Computed values

Zr2S3Se in Pmn21 / rVV10 / electron band mass: 0.70 m₀
RbAlPH in P63mc / HLE17 / electron band mass: 0.47 m₀
Li3Ba2NbN4 in C2/c / PBEsol (remark: doubtful) / electron band mass: 1.05 m₀
FrAt in Pm-3m / LAK / electron band mass: 0.20 m₀
2H-WS2 in P63/mmc, freestanding sheet, 3L / r2SCAN+D3(BJ) (remark: doubtful) / electron band mass: 0.58 m₀
HfSeHBr in R3m, freestanding sheet, 2L / r2SCAN+SOC / electron band mass: 1.97 m₀
SrMgZn3O5 in Cm / PBEsol / electron band mass: 0.25 m₀
Mg2BrI3 in Pm, freestanding sheet, 1 ML / LDA (remark: doubtful) / electron band mass: 0.40 m₀
Rb2K2OBr2 in I4/mmm / r2SCAN / electron band mass: 0.40 m₀
Ga5P4Sb in I-4 / PBEsol (remark: doubtful) / electron band mass: 0.29 m₀
ZrHf2Se3S3 in Cm / r2SCAN (remark: doubtful) / electron band mass: 0.58 m₀
Nb3TeCl7 in P-3m1, freestanding sheet, 2L / rVV10 (remark: doubtful: the result may have an error that comes from the set-up or the analysis) / electron band mass: 2.25 m₀